{"formula": "orthorhombic TiMoCu₂", "sg": "Pmn2₁", "xc": "PET-OMat-S (machine-learned potential)", "volume [Å³ per atom]": 14.0}
{"formula": "triclinic In₃PAsSb", "sg": "P1", "xc": "GGA-PBE", "volume [Å³ per atom]": 30.6}